compound; space group; case; theory; remark; cell volume per atom [Å^3/atom]
Ga4Al3Sb4As3; R3m; -; r2SCAN; -; 26.3
Al2Cr; P6/mmm, #191; -; SCAN; -; 13.4
Sc4CaSrO8; F-43m, #216; ε_biax = +1.5% in the (110) plane; PET-OMat-S (machine-learned potential); -; 14.3
PbV2; I4/mmm, #139; -; HSE06; -; 16.3
ZnPd3; I4/mmm, #139; -; PBEsol; -; 14.2
SnThTl2S4; P2/m, #10; -; SevenNet-0 (machine-learned potential); -; 28.5
Sn2Sc6O; Fm-3m, #225; -; r2SCAN; -; 20.0
TlNaS; P3m1, #156; -; MACE-MPA-0 (machine-learned potential); -; 28.7
AgIrCaBaN; Imma, #74; ε_biax = +0.5% in the (001) plane; HSE06; -; 22.7
ordered Ba0.5Sr0.5Ga; P4/mmm, #123; -; PBEsol; -; 30.0
ordered Sn0.25Ge0.75; R3m, #160; ε_biax = +0.5% in the (0001) plane; vdW-DF2; -; 30.2
SnHgCu2Se3Te; Cm, #8; ε_biax = -1% in the (010) plane; HSE06; -; 25.9
HfZr2; P6/mmm; -; r2SCAN; -; 22.6
AlCu2Nb; P63/mmc, #194; -; r2SCAN; -; 14.2
InAl5Sb6; C222; -; optPBE-vdW; -; 31.5
MoNiO3; R-3, #148; ε_biax = +1% in the (0001) plane; PET-OMat-S (machine-learned potential); doubtful: it relaxed to a cell whose proportions differ from the given one's by over 8%; 11.3